Calculated properties

When silver aluminum oxide (P6_3/mmc) is calculated with GGA-PBE, the volumetric mass density is 6.087 g/cm^3, the ⟨d_NN⟩ is 1.986 Å, the length of lattice vector a is 2.917 Å, the c is 12.35 Å and the mean distance between the aluminum site and the 6 closest atoms is 1.939 Å. As measured, it has a = 2.896, c = 12.219 Å (2H, single crystal, X-ray diffraction). When InMo3S3 (P6_3/m) is calculated with DFT-LDA, the volumetric mass density is 6.412 g/cm^3, the ⟨d_NN⟩ is 2.531 Å, the length of lattice vector a is 8.229 Å, the c is 4.406 Å and the mean distance between the sulfur site and the 4 closest atoms is 2.494 Å.